Computed values

Calculations on a neutral W self-interstitial (W_i) in W3MoSe6Te2 in No. 187 (36-atom supercell, referenced to the pure elements) with rev-vdW-DF2 (remark: doubtful: the cells may differ in a second way, such as a distortion that only some of them made, so their differences needn't come from the stated change) yield a defect formation enthalpy ΔH_f of 3.15 eV.
With PET-OMat-S (machine-learned potential), we obtain for a neutral Ti vacancy (V_Ti) in TiNbCo4 in No. 216 (24-atom supercell, referenced to the pure elements) a defect formation enthalpy ΔH_f of 2.82 eV.